DFT results

## elementary step SiH$_2$I$_2$* → SiH$_2$I* + I* on the Pt-precovered (17.7 per nm²) Si-terminated PtSi(011) surface, axes b < a < c, in-plane cell area 1.58 nm²
r2SCAN+rVV10//rev-vdW-DF2 results
remark: the same calculation in rev-vdW-DF2 missed its lab check on clean surfaces' barriers; the surface itself rearranges; an adsorbed state may be short-lived; the saddle is mainly another motion than the bond's breaking; further bonds break past the saddle
reverse activation barrier from the separately adsorbed products: 1.66 eV